DFT results

According to LDA, Co11Ga (P-3m1) (compare: mixture) has a LDA-calculated energy gap of 0.00 eV.

At the LDA level, FePSc (Pnma) (compare: mixture) shows a LDA-calculated energy gap of 0.00 eV.

According to LDA, IrMnSi2 (Fm-3m) (compare: mixture) has a LDA-calculated energy gap of 0.00 eV.

According to LDA, Mo6N2NiZn3 (P21) (compare: mixture) has a LDA-calculated energy gap of 0.00 eV.